Computed values

Crystal	Symmetry	Case	Theory	Remark	Electron effective mass [mₑ]
Bi1 Ga2 Ir4 Nb4 Sb1	No. 82	-	HSE06	doubtful	0.28
ordered Zn0.5Cd0.5S0.25Se0.25Te0.5	No. 38	-1.6% biaxial strain in the (001) plane	PBEsol+D3(BJ)	doubtful: the differences between the cells may be largely numerical noise or rounding	0.09
I1 O1 Sc1	No. 12	-1% biaxial strain in the (100) plane	rVV10	-	1.60
S5 Se1 Sn3	No. 146	-	r2SCAN+rVV10	-	0.41
Bi2 S1 Sr4	No. 139	-	PBEsol	-	0.05
HfZrMo4O16	C2	at 20 GPa	PBEsol	doubtful	2.07
Ca3 O1 Te2	No. 164	-	LDA	-	0.41
Cs1 H1	No. 221	+2% biaxial strain in the (111) plane	PBEsol	-	0.38
Ag1 Bi2 Cl1 S3	No. 11	+2% biaxial strain in the (001) plane	PBEsol	-	0.30
ordered Zn0.4Cd0.6Se0.1S0.1Te0.8	No. 1	-	PBEsol	-	0.07
Br1 F1 Rb1	No. 139	-	HSE06	-	1.13
Al1 In1 S3	No. 160	-	TASK	-	0.36